InAl3As4 (space group P-43m), Nb on Al's site, an ordered alloy | r2SCAN with HSE06 band edges (remark: such peaks were too low in GaN) | peak photon energy emitted if electron capture by the +1 charge state is radiative: 1.23 eV
2H-molybdenum(IV) telluride, Cd substituting for Mo | r2SCAN+rVV10 with HSE06 band edges (remark: such peaks were too low in GaN) | emission maximum assuming radiative hole capture by a center of charge -1: 0.53 eV